- hexagonal Ti4GaSn (P-6m2, No. 187): HSE06 elastic constant C33 264.9 GPa, elastic constant C44 70.71 GPa, Poisson's ratio (Voigt–Reuss–Hill average) 0.267, longitudinal sound velocity vl (polycrystalline) 6.060 km/s, S-wave velocity of the polycrystalline material 3.415 km/s, Debye temperature from elastic constants 439.9 K
- tetragonal Zr2NbTe2 (I4/mmm, No. 139): r2SCAN+D3(BJ) elastic constant C33 55.18 GPa, elastic constant C44 23.88 GPa, Poisson's ratio (Voigt–Reuss–Hill average) 0.227